crystal	system	method	remark	result
gaseous SnMe2(OMe)	name: methoxodimethyltin	G0W0@ωB97X-D3(BJ)//ωB97X-D3(BJ)	not checked against measurements	ionization energy of occupied level 7, counted from the highest, degenerate levels grouped 10.8 eV; ionization energy of occupied level 8, counted from the highest, degenerate levels grouped 13.0 eV; ionization energy of occupied level 9, counted from the highest, degenerate levels grouped 13.4 eV; ionization energy of occupied level 10, counted from the highest, degenerate levels grouped 14.1 eV; ionization energy of occupied level 11, counted from the highest, degenerate levels grouped 14.4 eV; ionization energy of occupied level 12, counted from the highest, degenerate levels grouped 14.8 eV
gaseous Ti(NHtBu)(OMe)3	name: (tert-butylamido)trimethoxotitanium	G0W0@ωB97X-D3(BJ)//ωB97X-D3(BJ)	not checked against measurements	ionization energy of occupied level 7, counted from the highest, degenerate levels grouped 12.0 eV; ionization energy of occupied level 8, counted from the highest, degenerate levels grouped 12.2 eV; ionization energy of occupied level 9, counted from the highest, degenerate levels grouped 13.0 eV; ionization energy of occupied level 10, counted from the highest, degenerate levels grouped 13.1 eV; ionization energy of occupied level 11, counted from the highest, degenerate levels grouped 13.8 eV; ionization energy of occupied level 12, counted from the highest, degenerate levels grouped 14.1 eV
gaseous MoH2Cl4	name: tetrachlorodihydridomolybdenum	G0W0@ωB97X-D3(BJ)//ωB97X-D3(BJ)	not checked against measurements	ionization energy of occupied level 7, counted from the highest, degenerate levels grouped 14.0 eV; ionization energy of occupied level 8, counted from the highest, degenerate levels grouped 14.0 eV; ionization energy of occupied level 9, counted from the highest, degenerate levels grouped 14.2 eV; ionization energy of occupied level 10, counted from the highest, degenerate levels grouped 14.9 eV; ionization energy of occupied level 11, counted from the highest, degenerate levels grouped 15.3 eV; ionization energy of occupied level 12, counted from the highest, degenerate levels grouped 25.0 eV
gaseous B(OH)2	name: dihydroxoboron	G0W0@ωB97X-D3(BJ)//ωB97X-D3(BJ)	not checked against measurements	ionization energy of occupied level 7, counted from the highest, degenerate levels grouped 17.9 eV; ionization energy of occupied level 8, counted from the highest, degenerate levels grouped 20.5 eV; ionization energy of occupied level 9, counted from the highest, degenerate levels grouped 32.2 eV; ionization energy of occupied level 10, counted from the highest, degenerate levels grouped 32.9 eV
gaseous BMe2(acac)	name: (acetylacetonato)dimethylborane	G0W0@ωB97X-D3(BJ)//ωB97X-D3(BJ)	-	ionization energy of occupied level 7, counted from the highest, degenerate levels grouped 13.0 eV; ionization energy of occupied level 8, counted from the highest, degenerate levels grouped 13.4 eV; ionization energy of occupied level 9, counted from the highest, degenerate levels grouped 13.7 eV; ionization energy of occupied level 10, counted from the highest, degenerate levels grouped 14.3 eV; ionization energy of occupied level 11, counted from the highest, degenerate levels grouped 14.9 eV; ionization energy of occupied level 12, counted from the highest, degenerate levels grouped 15.2 eV
gaseous CF3SH	name: trifluoromethanethiol	G0W0@ωB97X-D3(BJ)//ωB97X-D3(BJ)	-	ionization energy of occupied level 7, counted from the highest, degenerate levels grouped 17.3 eV; ionization energy of occupied level 8, counted from the highest, degenerate levels grouped 19.4 eV
gaseous Si(GeH3)(NMe2)3	name: tris(dimethylamino)(germyl)silane	G0W0@ωB97X-D3(BJ)//ωB97X-D3(BJ)	-	ionization energy of occupied level 7, counted from the highest, degenerate levels grouped 13.8 eV; ionization energy of occupied level 8, counted from the highest, degenerate levels grouped 15.1 eV; ionization energy of occupied level 9, counted from the highest, degenerate levels grouped 15.5 eV; ionization energy of occupied level 10, counted from the highest, degenerate levels grouped 16.2 eV; ionization energy of occupied level 11, counted from the highest, degenerate levels grouped 17.0 eV; ionization energy of occupied level 12, counted from the highest, degenerate levels grouped 18.1 eV
gaseous AlH(NCO)	name: hydrido(isocyanato)aluminium	G0W0@ωB97X-D3(BJ)//ωB97X-D3(BJ)	not checked against measurements	ionization energy of occupied level 7, counted from the highest, degenerate levels grouped 17.1 eV; ionization energy of occupied level 8, counted from the highest, degenerate levels grouped 18.4 eV; ionization energy of occupied level 9, counted from the highest, degenerate levels grouped 28.7 eV; ionization energy of occupied level 10, counted from the highest, degenerate levels grouped 33.8 eV
gaseous SeMe(iPr)	name: isopropyl(methyl)selenium	G0W0@ωB97X-D3(BJ)//ωB97X-D3(BJ)	-	ionization energy of occupied level 7, counted from the highest, degenerate levels grouped 15.4 eV; ionization energy of occupied level 8, counted from the highest, degenerate levels grouped 15.8 eV; ionization energy of occupied level 9, counted from the highest, degenerate levels grouped 18.6 eV
gaseous BBrI	name: bromoiodoboron	G0W0@ωB97X-D3(BJ)//ωB97X-D3(BJ)	not checked against measurements	ionization energy of occupied level 7, counted from the highest, degenerate levels grouped 12.5 eV; ionization energy of occupied level 8, counted from the highest, degenerate levels grouped 13.0 eV; ionization energy of occupied level 9, counted from the highest, degenerate levels grouped 13.3 eV; ionization energy of occupied level 10, counted from the highest, degenerate levels grouped 15.7 eV; ionization energy of occupied level 11, counted from the highest, degenerate levels grouped 16.3 eV; ionization energy of occupied level 12, counted from the highest, degenerate levels grouped 22.0 eV
gaseous HfCp2Br	name: bromobis(cyclopentadienyl)hafnium	G0W0@ωB97X-D3(BJ)//ωB97X-D3(BJ)	not checked against measurements	ionization energy of occupied level 7, counted from the highest, degenerate levels grouped 10.2 eV; ionization energy of occupied level 8, counted from the highest, degenerate levels grouped 10.6 eV; ionization energy of occupied level 9, counted from the highest, degenerate levels grouped 13.2 eV; ionization energy of occupied level 10, counted from the highest, degenerate levels grouped 13.4 eV; ionization energy of occupied level 11, counted from the highest, degenerate levels grouped 14.0 eV; ionization energy of occupied level 12, counted from the highest, degenerate levels grouped 14.1 eV
gaseous triaz	name: the neutral radical of the 1,3-diisopropyltriazenido ligand	G0W0@ωB97X-D3(BJ)//ωB97X-D3(BJ)	not checked against measurements	ionization energy of occupied level 7, counted from the highest, degenerate levels grouped 12.5 eV; ionization energy of occupied level 8, counted from the highest, degenerate levels grouped 12.7 eV; ionization energy of occupied level 9, counted from the highest, degenerate levels grouped 13.6 eV; ionization energy of occupied level 10, counted from the highest, degenerate levels grouped 13.9 eV; ionization energy of occupied level 11, counted from the highest, degenerate levels grouped 13.9 eV; ionization energy of occupied level 12, counted from the highest, degenerate levels grouped 14.6 eV
gaseous TaClBr4	name: tetrabromochlorotantalum	G0W0@ωB97X-D3(BJ)//ωB97X-D3(BJ)	not checked against measurements	ionization energy of occupied level 7, counted from the highest, degenerate levels grouped 13.1 eV; ionization energy of occupied level 8, counted from the highest, degenerate levels grouped 13.2 eV; ionization energy of occupied level 9, counted from the highest, degenerate levels grouped 13.6 eV; ionization energy of occupied level 10, counted from the highest, degenerate levels grouped 14.4 eV; ionization energy of occupied level 11, counted from the highest, degenerate levels grouped 23.9 eV; ionization energy of occupied level 12, counted from the highest, degenerate levels grouped 24.5 eV
gaseous Y(EtCp)3	name: tris(ethylcyclopentadienyl)yttrium	G0W0@ωB97X-D3(BJ)//ωB97X-D3(BJ)	not checked against measurements	ionization energy of occupied level 7, counted from the highest, degenerate levels grouped 13.0 eV; ionization energy of occupied level 8, counted from the highest, degenerate levels grouped 13.3 eV; ionization energy of occupied level 9, counted from the highest, degenerate levels grouped 13.4 eV; ionization energy of occupied level 10, counted from the highest, degenerate levels grouped 13.6 eV; ionization energy of occupied level 11, counted from the highest, degenerate levels grouped 14.4 eV; ionization energy of occupied level 12, counted from the highest, degenerate levels grouped 15.3 eV
gaseous Rh(OAc)	name: (acetato)rhodium	G0W0@ωB97X-D3(BJ)//ωB97X-D3(BJ)	not checked against measurements	ionization energy of occupied level 7, counted from the highest, degenerate levels grouped 10.6 eV; ionization energy of occupied level 8, counted from the highest, degenerate levels grouped 10.9 eV; ionization energy of occupied level 9, counted from the highest, degenerate levels grouped 10.9 eV; ionization energy of occupied level 10, counted from the highest, degenerate levels grouped 11.5 eV; ionization energy of occupied level 11, counted from the highest, degenerate levels grouped 11.6 eV; ionization energy of occupied level 12, counted from the highest, degenerate levels grouped 13.4 eV
gaseous V(iPr)Cl3	name: trichloro(isopropyl)vanadium	G0W0@ωB97X-D3(BJ)//ωB97X-D3(BJ)	not checked against measurements	ionization energy of occupied level 7, counted from the highest, degenerate levels grouped 12.3 eV; ionization energy of occupied level 8, counted from the highest, degenerate levels grouped 12.5 eV; ionization energy of occupied level 9, counted from the highest, degenerate levels grouped 12.8 eV; ionization energy of occupied level 10, counted from the highest, degenerate levels grouped 13.0 eV; ionization energy of occupied level 11, counted from the highest, degenerate levels grouped 13.0 eV; ionization energy of occupied level 12, counted from the highest, degenerate levels grouped 13.1 eV